Calculated properties

Q: What does r2SCAN+rVV10 give for wurtzite Al0.67Sc0.33N with Lu on 16.7% of the cation sites (stress-free, one quasi-random Al24Sc16Lu8N48 cell, uniform polarization reversal through the layered hexagonal structure)?
A: The transition-state volume per cation is 23.77 Å^3, the c/a (TS) is 1.259 and the calculated electronic band gap (at the transition state) is 1.37 eV.

Q: What does HSE06 on r2SCAN geometries give for an O atom (bonded to 2 In and 1 Ga; 3.82 Å from the defect) at interstitial H (charge -1; as a hydroxyl; nearest metals Ga at 2.4 Å, In at 2.6 Å, Ga at 2.6 Å, In at 3.0 Å and Zn at 3.1 Å) in a-InGaZnO (In:Ga:Zn = 2:3:1) (remark: such values missed their lab check; a learned potential made the glass; metals trap two of the electrons, and in HSE06 such forms are almost never as stable as charge +1)?
A: The C_Q(¹⁷O) is 4.99 MHz.

Q: What does ωB97M-V//ωB97X-D3(BJ) give for gaseous BCl2(Me-amd) (name: dichloro(N,N'-dimethylacetamidinato)borane)?
A: The change in cation energy upon geometry optimization from the neutral structure is -0.33 eV.

Q: What does r2SCAN give for an N dangling bond (backed by two Si) with added H near the interface of nitrided SiO2 on Si(001) (2.0 Å from interface 2 on the amorphous SiO$_2$ side) (remark: one site in one model; this method missed its lab check)?
A: The d(N-H), q = 0 is 1.013 angstrom, the ν̃_harm(N-H), charge state 0 is 3540 cm^-1, the anharmonic nitrogen-hydrogen stretching wavenumber, charge 0 is 3396 cm^-1, the harmonic ω(N-D) at charge state 0 is 2587 cm^-1 and the anharmonic N-D stretch wavenumber at charge state 0 is 2509 cm^-1.

Task: estimate the r2SCAN with spin–orbit coupling result for Ag$_5$Pb$_2$O$_6$ (P$\bar{3}$1m) (r2SCAN-relaxed structure).
Answer: mean Fermi velocity v$_F$ 5.96 ×10⁵ m/s

Q: What does ωB97M-V//ωB97X-D3(BJ) give for the gas-phase dissociative ionization e⁻ + BH2(NEt2) → BH(NEt2) + H⁺ + 2 e⁻ (remark: not checked against measurements)?
A: The thermodynamic threshold energy at 0 K is 18.03 eV.

Q: What does rev-vdW-DF2//r2SCAN+rVV10 give for the reaction Zr* + 4 F* + 2 HBr(g) → Zr vacancy + ZrF2Br2(g) + 2 HF(g) at a top Zr atom (originally bonded to 6 F) on β-phase ZrF$_4$(100) (A = 1.54 nm² per surface cell) (remark: r2SCAN+rVV10 missed its lab check on which materials etch)?
A: The overall reaction energy per removed atom is 3.02 eV.

Q: What does harmonic transition-state theory on rev-vdW-DF2 give for CH$_3$C(CH$_3$)NCCHN(a) → CH$_3$C(CH$_2$)NCCHN(a) + H(a) on CoSi(100)-Co/Si (remark: this method missed its lab check on barriers)?
A: The log10 k$_{fwd}$ (s⁻¹) at 200 °C is 7.4, the log10 k$_{fwd}$ (s⁻¹) at 300 °C is 8.3, the log10 k$_{fwd}$ (s⁻¹) at 400 °C is 8.9 and the log10 of the reverse reaction rate per site in s⁻¹ at unit coverages and 300 °C is 8.8.

Task: estimate the HSE06 on r2SCAN geometries result for a Ga atom (bonded to 4 O; 3.90 Å from the defect) at interstitial H (charge +1; as a hydroxyl; nearest metals Zn at 2.5 Å, Zn at 2.5 Å, Zn at 2.5 Å, Zn at 2.9 Å and Ga at 2.9 Å) in amorphous Ga-Zn oxide (Ga:Zn = 1:2) (remark: such values missed their lab check; a learned potential made the glass; the sign means little, as η is near 1).
Answer: ⁷¹Ga NMR quadrupolar coupling parameter C_Q -16.8 MHz

Q: What does ωB97M(2)//PBE0-D3(BJ) give for the gas-phase reaction ScCl2(NEtMe) → ScCl2 + NEtMe (remark: not checked against measurements)?
A: The BDE at 298 K is 376.1 kJ mol⁻¹.

Task: estimate the scalar-relativistic r2SCAN result for an isolated neutral Mo–Sn atom pair (screened-to-unscreened ratio of the internuclear potential, for the lowest state found) (remark: not checked against measurements).
Answer: Coulomb screening function at an internuclear distance of 0.8 Å 0.0158, Coulomb screening function at an internuclear distance of 0.9 Å 0.0110, Coulomb screening function at an internuclear distance of 1 Å 0.00784, Coulomb screening function at an internuclear distance of 1.1 Å 0.00571, Coulomb screening function at an internuclear distance of 1.2 Å 0.00418 and Coulomb screening function at an internuclear distance of 1.3 Å 0.00305

Task: estimate the HSE06 result for Al on Zr's site in monoclinic ZrO2 (P21/c) (charge 0, spin 1/2, about C1 symmetry, nucleus: Zr with 7 O at 2.04 to 2.30 Å, 4.77 Å from the atom with the most spin) (remark: a lower, rearranged state exists; the isotropic part lacks core polarization).
Answer: ⁹¹Zr anisotropic hyperfine coupling constant b (A∥ = a + 2b) -0.50 MHz

Q: What does PBE0-D3(BJ)/SMD//B3LYP-D4 with no outer waters and a literature proton hydration energy give for the dissociation H$_2$SO$_4$ ⇌ HSO$_4$⁻ + H⁺ in water (ligand, in any protonation state: sulfate) (remark: the same calculation in ωB97M-V/SMD missed its lab check; the method's mean absolute error on like measurements is 3.8 log units)?
A: The acidity constant pK_a at 25 °C is -8.3.

Task: estimate the scalar-relativistic ωB97M-V result for an isolated pair of neutral Mg and Sc atoms (lowest electronic state found, head-on collision, by centre-of-mass energy) (remark: not checked against measurements).
Answer: apsis of the collision at 1 eV 2.508 angstrom, apsis of the collision at 3 eV 2.006 angstrom, apsis of the collision at 10 eV 1.556 angstrom, apsis of the collision at 30 eV 1.228 angstrom, apsis of the collision at 100 eV 0.909 angstrom and apsis of the collision at 300 eV 0.628 angstrom

Q: What does one-shot HSE06 on r2SCAN+rVV10 orbitals and geometries give for a freestanding ZrO$_2$ membrane with (001) faces and 6 cation layers, derived from the polar oIII polymorph (Pca2_1) (polar axis c, 1×2 cell, with 2 × (OH⁻ added on the positive face and H⁺ added on the negative face), doped with 1 Ge for Zr per 53 Å² cell, dopants in the middle layers) (remark: not checked against measurements; sensitive to the arrangement of H; the k-mesh can miss a band edge)?
A: The ionization energy at the positive polar face is 7.70 eV, the IP on the negative side of the polarization is 5.92 eV, the electron affinity (positive polarization face) is 3.15 eV, the χ (P⁻ surface) is 1.38 eV and the calculated electronic band gap (counting any surface states) is 4.54 eV.

Task: estimate the rev-vdW-DF2 result for C2H2 adsorbed on Ir(111) precovered with 7.8 CH per nm² (1.03 nm² cell).
Answer: shortest adsorbate-to-substrate C–Ir bond distance 2.04 angstrom, d(C–H) in the adsorbate 1.09 angstrom and length of the C–C bond in the adsorbed state 1.39 angstrom

Task: estimate the binary-encounter-Bethe (BEB) theory on Hartree-Fock orbitals with an ωB97M-V threshold result for gaseous SnH2(py) (name: dihydrido(pyridine)tin) (remark: not checked against measurements).
Answer: electron-impact total ionization cross section (TICS) at 8 eV 0.308 Å², electron-impact total ionization cross section (TICS) at 10 eV 1.29 Å², electron-impact total ionization cross section (TICS) at 12 eV 2.71 Å², electron-impact total ionization cross section (TICS) at 15 eV 4.91 Å², electron-impact total ionization cross section (TICS) at 20 eV 8.37 Å² and electron-impact total ionization cross section (TICS) at 30 eV 13.2 Å²

Task: estimate the r2SCAN+rVV10 result for initially bare cubic TaN(100), after replacing 2.6 N per nm² by O (0.77 nm² cell) (remark: a rebuilt layer, which a real surface needn't reach; r2SCAN+rVV10's magnetism here may be an artefact; the starting surface has a lower form).
Answer: Q$_{Bader}$ (mean, before modification) of surface Ta that ends up bonded to 1 added O 1.90 e, mean Bader charge of surface Ta bonded to 1 added O, after modification 2.48 e, average initial length of the Ta–N back bonds left unbroken by the modification, for surface Ta atoms that bond to 1 added O 2.220 angstrom and post-modification average Ta–N back-bond distance (unbroken bonds) at surface Ta sites with 1 added O 2.223 angstrom

Task: estimate the PBEsol result for an iron substitutional on gallium in beta-gallium(III) oxide (oct. Ga site, charge state 0, 2S = 5).
Answer: Fe self-force constant along the softest principal axis 11.5 eV/Å², intermediate principal value of the onsite force-constant tensor Φ$_{ii}$ of the iron atom 15.7 eV/Å² and maximum principal value of the onsite force-constant tensor Φ$_{ii}$ of the iron atom 17.5 eV/Å²

Q: What does PBEsol give for HfO$_2$:Ti (Pca2₁, Ti on 6.25% of cation sites) (lattice-matched to the polar phase's (001) plane under -1% biaxial strain, own minimum-energy orientation, cation disorder from a single Hf$_{30}$Ti$_2$O$_{64}$ SQS) (remark: not checked against measurements)?
A: The shortest axis of the pseudocubic unit cell is 4.949 angstrom, the b$_{pc}$ (a$_{pc}$ ≤ b$_{pc}$ ≤ c$_{pc}$) is 5.060 angstrom and the long-axis lattice parameter of the pseudocubic cell is 5.167 angstrom.

Task: estimate the transition-state theory with Eckart tunneling on PW6B95-D3(BJ)//ωB97X-D3(BJ) result for the gas-phase abstraction Nb((CH3)3CN)(N(CH3)2)3 + H → Nb((CH3)3CN)(CH3NCH2)(N(CH3)2)2 + H2 (remark: not checked against measurements).
Answer: log10 k$_{HPL}$ at 100 °C (k in cm³/molecule/s) -11.0, log10 k$_{HPL}$ at 200 °C (k in cm³/molecule/s) -10.8, log10 k$_{HPL}$ at 300 °C (k in cm³/molecule/s) -10.7 and log10 k$_{HPL}$ at 400 °C (k in cm³/molecule/s) -10.6

Q: What does PBEsol give for diffusion of the Co self-interstitial along the Σ3 (112)[1-10] symmetric tilt grain boundary in fluorite CoSi2 (remark: not checked against measurements; a path might leave an antisite behind; not relaxed in its magnetic state)?
A: The lowest-direction migration energy relative to bulk is -0.87 eV and the migration barrier in the easiest direction minus the bulk's, plus the segregation energy is -1.22 eV.

Q: What does r2SCAN + T-matrix and Boltzmann transport give for a carbon substitutional on aluminum in zincblende aluminum phosphide (F$\bar{4}$3m) (defect charge +1, concentration 1e20 cm⁻³, carrier-phonon scattering not included) (remark: this method missed its lab check on dopants that give free carriers; the defect's scattering is probably a little low)?
A: The κ$_L$ (300 K, defect IFC perturbation only) is 66.6 W/mK.

Q: What does DD-RSH-CAM give for an interstitial molybdenum atom in ordered Ga$_{0.125}$Al$_{0.875}$N (Cm) (atomically ordered alloy) (remark: a lower state may be missing; less sure for a partly filled d or f shell; a charge may not be stable; this method missed its lab check)?
A: The E(2−/0) - E$_{VBM}$ is 5.79 eV and the E$_{CBM}$ - E(2−/0) is 0.20 eV.

Q: What does HSE06//r2SCAN+rVV10 give for α-Al$_2$O$_3$(0001) (initially bare) at a coverage of 15.3 HCl/nm² (A = 1.37 nm² per surface cell) (remark: a rebuilt layer, which a real surface needn't reach)?
A: The shift of the vacuum level from the unmodified surface, relative to the potential deep in the slab is 2.93 eV.

Task: estimate the scalar-relativistic LDA result for an isolated neutral Be–Zr atom pair (lowest-lying state found, measured from the free-atom dissociation limit) (remark: not checked against measurements).
Answer: pair potential V(r) at r = 0.35 Å 990.3 eV, pair potential V(r) at r = 0.4 Å 704.7 eV, pair potential V(r) at r = 0.45 Å 510.8 eV, pair potential V(r) at r = 0.5 Å 378.0 eV, pair potential V(r) at r = 0.6 Å 219.5 eV and pair potential V(r) at r = 0.7 Å 134.7 eV

Q: What does r2SCAN+rVV10 give for fluorine-modified β-Si$_3$N$_4$(10$\bar{1}$0), obtained from the clean surface by replacing 6.0 N/nm² with 3 F apiece (A = 1.32 nm² per surface cell) (remark: a rebuilt layer, which a real surface needn't reach)?
A: The shift of the vacuum level from the unmodified surface, relative to the potential deep in the slab is 0.83 eV.

Q: What does PBE0-D3(BJ)//ωB97X-D3(BJ) give for gaseous TiF(OH)3 (name: fluorotrihydroxotitanium) (remark: not checked against measurements)?
A: The IE_v is 11.68 eV, the ionization energy (adiabatic) is 10.76 eV, the adiabatic electron affinity is 0.56 eV and the anion vertical electron detachment energy (VEDE) is 1.47 eV.

Task: estimate the r2SCAN ΔSCF on r2SCAN+rVV10 geometries result for an F atom (in CF2; bonded to C; one of 2 alike) of reacted CF2 (inserted into a surface Si-O bond) on dried a-SiO$_2$ with strained, exposed Si atoms and 1.4 free OH groups per nm² (adsorption density 0.69 nm⁻²) (remark: not checked against measurements; one small patch, and a learned potential made the glass; the surface is metastable, as it has a lower form; other products may be lower).
Answer: ΔE$_B$(F 1s) relative to C-bonded F in CF$_2$ gas -2.68 eV, initial-state contribution to the F 1s core-level shift relative to F bonded to C in gas-phase CF$_2$ -1.41 eV and final-state contribution to the F 1s core-level shift relative to F bonded to C in gas-phase CF$_2$ -1.27 eV

Task: estimate the PBEsol on HSE06 geometries result for a vacancy of Si in zinc-blende SiGe (F-43m) (an ordered alloy, charge -3, spin 1/2, about C2v symmetry, nucleus: Ge with 4 Si at 2.41 to 2.43 Å, 4.18 Å from the atom with the most spin, mean of 2 alike).
Answer: site spin magnetisation (Voronoi-cell integration) 0.023 electrons

Q: What does transition-state theory on r2SCAN+rVV10 give for tetrakis(dimethylamido)hafnium adsorbed on a full inhibitor layer of butanal (bound by butanal → C4H7O* + ½ H2; 4.0 per nm²), less one molecule per cell, on pristine W(110) (lateral cell area 1.48 nm², under 10 Pa of gas) (remark: not checked against measurements; with estimated vibrations)?
A: The log10 of the equilibrium site occupancy (fraction of sites) by the intact molecule at 250 °C, neglecting reactions is -4.7.

Q: What does r2SCAN-D4//ωB97X-D3(BJ) give for the gas-phase dissociative electron attachment e⁻ + MnCpF → MnF + Cp⁻ (remark: not checked against measurements)?
A: The thermodynamic threshold energy at 0 K is 1.40 eV.